{"formula": "ordered Zr0.5Ti0.5O2", "sg": "P-4m2, tetragonal", "case": "at 3 GPa", "xc": "GGA-PBEsol", "lowest optical phonon frequency at Γ (imaginary shown as negative) [cm⁻¹]": -141.5}